compound; symmetry; system; theory; result
Ga3Al3As2Sb4; Cm; -2.4% biaxial strain in the (100) plane; PET-OMat-S (machine-learned potential); "elastic strain energy 11.02 meV/atom; average in-plane stress (tensile positive) -2.730 GPa"
MgCd4O5; P63mc; +1.2% shear strain between [11-20] and [0001]; DFT (PBEsol); "elastic strain energy 0.124 meV/atom; shear stress τ 0.212 GPa"